Simulation summary

According to SevenNet-0 (machine-learned potential), Zn₂OS(110) (space group I4̄2d) (3.5 Å film) has a γ_surf of 0.4 J/m^2.

At the r²SCAN+SOC level, HfTiAuCu(110) (space group P4mm) (9.3 Å film) (remark: doubtful: it includes the strain energy of another functional's geometry) shows a γ_surf of 1.8 J/m^2.

According to optB88-vdW, the (100) surface of SrPd2InSi (space group P4/nmm) (8.7 Å film) has a γ_surf of 1.0 J/m^2.

At the DFT-HSE06 level, MnRhP(001) (space group Pnma) (7.0 Å film) (remark: doubtful: it includes the strain energy of another functional's geometry) shows a γ_surf of 1.4 J/m^2.

At the DFT (LDA) level, Mg₂HgSe₃(010) (space group Cc) (19.1 Å film) (remark: doubtful: it includes the strain energy of another functional's geometry) shows a γ_surf of 0.4 J/m^2.

According to OFR2, the (101) surface of Zr4RuRh (space group P4/mmm) (15.6 Å film) (remark: doubtful: it includes the strain energy of another functional's geometry) has a γ_surf of 2.0 J/m^2.

According to DFT-PBEsol, Y₄RuIr₂(0001) (space group R3̄m) (15.5 Å film) has a γ_surf of 0.9 J/m^2.

At the r²SCAN+D3(BJ)-ATM+SOC level, V₆Au(101̄0) (space group R3̄) (16.1 Å film) (remark: doubtful: it includes the strain energy of another functional's geometry) shows a γ_surf of 2.8 J/m^2.